Simulation summary

[HSE06] ordered InSe0.5S0.5 (#31), 2/2 SL (remark: doubtful: it includes the strain energy of another functional's geometry): energy of formation = -0.59 eV per atom
[r2SCAN] Y10BC (P2/m), 1 + 1 superlattice: energy of formation = -0.09 eV per atom
[r2SCAN] MoRuSi (#62): energy of formation = -0.40 eV per atom
[PET-OMat-S (machine-learned potential)] HfZrCN (#164), 4/4 SL: energy of formation = -1.36 eV per atom
[PBEsol] Mg4RhNi2Ag (#166): energy of formation = -0.20 eV per atom
[HSE06] AlGaTe3 (Imm2), 1 + 1 superlattice: energy of formation = -0.49 eV per atom
[HSE06] BaMgO4 (#5): energy of formation = -1.65 eV per atom
[PBEsol] tetragonal scheelite BVO (#88): energy of formation = -2.02 eV per atom
[r2SCAN] Cs6TeSe5 (#157): energy of formation = -1.13 eV per atom
[r2SCAN] Ti6NbMoCu4 (#47), 1/1 SL: energy of formation = -0.05 eV per atom
[PET-OMAD-S (machine-learned potential)] ZnCdTaN3 (#8), 1/1 SL: energy of formation = -0.46 eV per atom
[PBEsol] YInN (P3m1), 2 + 2 superlattice: energy of formation = -0.69 eV per atom
[r²SCAN+rVV10] 2H-tungsten ditelluride: energy of formation = -0.08 eV per atom [observed: WTe2 (Pmn21): formation enthalpy = -38 kJ/mol (single crystal, 298.15 K, fluorine combustion calorimetry)]
[PBEsol] Sn3Se (Pmm2): energy of formation = -0.19 eV per atom
[HSE06] Zr2WAu (#123) (remark: doubtful: it includes the strain energy of another functional's geometry): energy of formation = -0.23 eV per atom
[PET-OMat-S (machine-learned potential)] HfTiRhAu3 (P4mm), 2 + 2 superlattice: energy of formation = -0.60 eV per atom